r²SCAN+rVV10 predicts that interstitial Ag in Sn2SeS3 (R-3m) (remark: may include the filling of a band) has a binding energy (BE) of one additional Ag atom of -0.12 eV.
r²SCAN+rVV10 predicts that an interstitial Ag atom (Ag$_{\mathrm{i}}$) in Mg$_{25}$SnSe$_{27}$ (Cm) (remark: may include the filling of a band) has a binding energy (BE) of one additional Ag atom of 0.43 eV.
r²SCAN+rVV10 predicts that interstitial Ag in Mg2SnSe4 (Cmmm) (remark: may include the filling of a band) has a binding energy (BE) of one additional Ag atom of -0.18 eV.
r²SCAN+rVV10 gives interstitial Ag in Li8PbCd4Sn3Te16 (Pm) (remark: with one Li atom pushed out of its site, may include the filling of a band) a binding energy (BE) of one additional Ag atom of -0.33 eV.
r²SCAN+rVV10 predicts that an interstitial Ag atom (Ag$_{\mathrm{i}}$) in ordered In$_{2}$Se$_{1.5}$S$_{1.5}$ (I$\bar{4}$m2) (remark: may include the filling of a band) has a binding energy (BE) of one additional Ag atom of 0.10 eV.